First-principles data

1. Y$_{4}$PS$_{3}$ [I4/mmm]: r2SCAN theoretical electronic band gap 0.00 eV
2. ScNi$_{2}$Si$_{2}$ [P4/nmm]: r2SCAN density of electronic states at ε$_{F}$ 0.51 per eV per atom
3. ordered Sc$_{2}$PSe$_{0.5}$S$_{0.5}$ [I$\bar{4}$m2]: r2SCAN atomic volume 18.9 Å³/atom
4. RbBF$_{4}$ [Cmcm]: r2SCAN DOS effective mass m$_{d}$* of the conduction band 0.63 mₑ, 300 K effective density of conduction-band states N$_{C}$ 1.3e+19 cm^-3, energy separation to the next conduction band 2.13 eV, hole mass 34 mₑ, m*$_{DOS}$,h 40 mₑ, effective valence band density of states (300 K) 6.2e+21 cm^-3